{"compound": "PdBrCl", "space_group": "P-1", "method": "r2SCAN meta-GGA", "theoretical density [g/cm3]": 4.49, "decomposition energy ΔE_d (compound minus competing phases) [meV atom⁻¹]": 30, "cohesive energy of the solid [eV/atom]": 2.76}
{"compound": "MnCuKSe2", "space_group": "Cccm", "method": "r2SCAN meta-GGA", "net magnetic moment μ [μB/atom]": 0.00}
{"compound": "VCrKO6", "space_group": "P-1", "method": "r²SCAN+U", "atomic volume [Å^3/atom]": 14.4}
{"compound": "La3Pd3Bi4", "space_group": "I-43d", "method": "r2SCAN meta-GGA", "theoretical density [g/cm3]": 9.78, "decomposition energy ΔE_d (compound minus competing phases) [meV atom⁻¹]": 32, "cohesive energy of the solid [eV/atom]": 4.28, "density of states at the Fermi level [per eV per atom]": 0.72}
{"compound": "BaPtTe", "space_group": "P213", "method": "r²SCAN+rVV10", "B_0 [GPa]": 59}
{"compound": "Cr2BiAsO6", "space_group": "R3", "method": "r²SCAN+U", "calculated bandgap energy [eV]": 2.80}
{"compound": "MnBi2Te4", "space_group": "R-3m", "method": "r²SCAN+rVV10", "theoretical density [g/cm3]": 7.30, "decomposition energy ΔE_d (compound minus competing phases) [meV atom⁻¹]": 9, "cohesive energy of the solid [eV/atom]": 2.99}
{"compound": "Hf3Lu2Ca3O12", "space_group": "P1", "method": "r2SCAN meta-GGA", "formation energy from the elements [eV/atom]": -3.67}